Simulation summary

formula; symmetry; functional; remark; mixing enthalpy with respect to Pmn21 Al₂PAs and Pmn21 Ga₂PAs [meV atom⁻¹]
AlGaPAs; Pm; r²SCAN; doubtful: it includes the strain energy of another functional's geometry; 3.072